First-principles data

With DFT-r2SCAN, we obtain for a neutral Pd vacancy (8-fold site) in Pd2Te3 [R-3] (40-atom cell) a mean radial displacement of the defect's first coordination shell (positive outward) of -0.069 angstrom and a max. displacement of host atoms of 0.172 angstrom.
With DFT-r2SCAN, we obtain for LaRh6Ge4 [P-6m2] a density of electronic states g(E) within roughly 0.4 eV on either side of the Fermi level of 0.388 states/eV per atom.